Task: estimate the r²SCAN+rVV10 result for CaInGaBi intermetallic (space group Pmmm).
Answer: real part of the relative permittivity at 633 nm -18 and Im(ε) at 633 nm 20

Task: estimate the r2SCAN result for the scandium cobalt arsenide Sc6CoAs2 (space group P-62m).
Answer: real part of the relative permittivity at 633 nm 2.4 and Im(ε) at 633 nm 16

Task: estimate the r2SCAN result for the lanthanum palladium copper phosphide La2PdCu3P4 (space group P-4m2).
Answer: real part of the relative permittivity at 633 nm 8.2 and Im(ε) at 633 nm 18

Task: estimate the r2SCAN result for In2Pt2RhY3Ge (space group Amm2).
Answer: real part of the relative permittivity at 633 nm 5.1 and Im(ε) at 633 nm 17

Task: estimate the r2SCAN result for Ni3AsSe (space group Pmc2_1).
Answer: real part of the relative permittivity at 633 nm -4.3 and Im(ε) at 633 nm 19

Task: estimate the r2SCAN result for YZrRu4 intermetallic (space group F-43m).
Answer: real part of the relative permittivity at 633 nm -19 and Im(ε) at 633 nm 57

Task: estimate the r2SCAN result for Ca3Ag4Au4 intermetallic (space group Immm).
Answer: real part of the relative permittivity at 633 nm -12 and Im(ε) at 633 nm 13

Q: What does r2SCAN give for Ce3Ni2Sn7 intermetallic (space group Cmmm)?
A: The real part of the relative permittivity at 633 nm is -0.60 and the Im(ε) at 633 nm is 23.

Q: What does r2SCAN give for YAu2Sn (space group P63/mmc)?
A: The real part of the relative permittivity at 633 nm is 3.5 and the Im(ε) at 633 nm is 22.

Q: What does r2SCAN give for Ca4IrGa12 intermetallic (space group Im-3m)?
A: The real part of the relative permittivity at 633 nm is -9.9 and the Im(ε) at 633 nm is 17.

Task: estimate the r2SCAN result for CeB2C2 (space group P4/mbm).
Answer: real part of the relative permittivity at 633 nm 2.8 and Im(ε) at 633 nm 6.5

Q: What does r2SCAN give for Sc4OsCd3 intermetallic (space group P4/mmm)?
A: The real part of the relative permittivity at 633 nm is 4.1 and the Im(ε) at 633 nm is 17.

Q: What does r2SCAN give for the cobalt nickel arsenide CoNiAs2 (space group P-3m1)?
A: The real part of the relative permittivity at 633 nm is -6.0 and the Im(ε) at 633 nm is 15.

Q: What does r2SCAN give for Ba2RhPtZn6 intermetallic (space group Fm-3m)?
A: The real part of the relative permittivity at 633 nm is 9.2 and the Im(ε) at 633 nm is 9.0.

Q: What does r2SCAN give for La4Rh2Au5 intermetallic (space group P2/m)?
A: The real part of the relative permittivity at 633 nm is 0.45 and the Im(ε) at 633 nm is 16.

Q: What does r2SCAN give for Pd5SbAs (space group P4/mmm)?
A: The real part of the relative permittivity at 633 nm is -2.8 and the Im(ε) at 633 nm is 21.

Q: What does r2SCAN give for the yttrium ruthenium boride YRuB (space group P-6m2)?
A: The real part of the relative permittivity at 633 nm is 1.7 and the Im(ε) at 633 nm is 25.

Q: What does r2SCAN give for Pt2AuAl2 intermetallic (space group P4/mbm)?
A: The real part of the relative permittivity at 633 nm is 1.5 and the Im(ε) at 633 nm is 19.

Q: What does r2SCAN give for LaMgAg4Al2 (space group R-3m)?
A: The real part of the relative permittivity at 633 nm is -6.2 and the Im(ε) at 633 nm is 11.

Q: What does r2SCAN give for Ca2Ru2Ge2C (space group C2/m)?
A: The real part of the relative permittivity at 633 nm is 6.3 and the Im(ε) at 633 nm is 13.

Q: What does r2SCAN give for Sr2RhPd4Sn3 intermetallic (space group P-4m2)?
A: The real part of the relative permittivity at 633 nm is -8.1 and the Im(ε) at 633 nm is 13.

Task: estimate the r2SCAN result for defect pyrochlore TcPbO3.
Answer: real part of the relative permittivity at 633 nm 3.4 and Im(ε) at 633 nm 4.2

Task: estimate the r2SCAN result for Y2VRu3 intermetallic (space group P6_3/mmc).
Answer: real part of the relative permittivity at 633 nm -1.9 and Im(ε) at 633 nm 32

Task: estimate the r2SCAN result for the niobium carbide Nb5C2 (space group C2/c).
Answer: real part of the relative permittivity at 633 nm 2.4 and Im(ε) at 633 nm 23